{"formula": "SrCaZn3", "sg": "No. 63", "xc": "DFT (r2SCAN)", "Im ε_inter at ħω = 3 eV": 3.2, "Im ε_inter at ħω = 5 eV": 3.2}
{"formula": "Ca4Rh", "sg": "I41/amd", "xc": "DFT (r2SCAN)", "Im ε_inter at ħω = 3 eV": 5.3, "Im ε_inter at ħω = 5 eV": 2.4}